{"formula": "InGeO₃", "sg": "#162", "case": "(101̄0) facet, 18.5 Å film", "xc": "HSE06", "computed lowest direct band-gap energy E_dir [eV]": 2.567}
{"formula": "In₃GaPAs₃", "sg": "#156", "case": "(112̄0) facet, 8.4 Å film", "xc": "HISS", "computed lowest direct band-gap energy E_dir [eV]": 2.180}